Simulation summary

r2SCAN predicts that interstitial Nb in ZrN (space group Fm-3m) has a partial charge on niobium from Bader analysis of 0.72 e, a local magnetic moment on Nb of 0 μ_B, an Ω_rel of 26.6 Å3, a shortest niobium-nitrogen distance of 2.06 Å and a shortest niobium-zirconium distance of 2.22 Å.
r2SCAN predicts that niobium diffusing by the vacancy mechanism in WSi2 (space group I4/mmm) (on the W sublattice, in a pair with one W vacancy) (remark: a structure wasn't relaxed in its final electronic state) has a Bader charge of Nb in the lowest-energy configuration of 0.79 e, a local magnetic moment on Nb in the most stable configuration of 0 μ_B, a ground-state relaxation volume of 0.2 Å3, a shortest Nb-Si distance in the lowest-energy state of 2.61 Å and a shortest Nb-W distance in the lowest-energy state of 3.21 Å.
r2SCAN gives an extra Nb atom in amorphous Ru72B28 (relaxed from the largest voids, mean over sites) (remark: a learned potential made the glass) an atoms-in-molecules (AIM) charge on Nb at the saddle of the easiest diffusion jump of 1.37 e, a volume of the Bader basin of Nb at the easiest hop's saddle of 11.8 Å3, a magnetic moment of Nb at the saddle point of the lowest-barrier hop of 0 μ_B and a d_min(Nb–X), X = any atom, at the lowest-energy-barrier saddle point of 2.35 Å.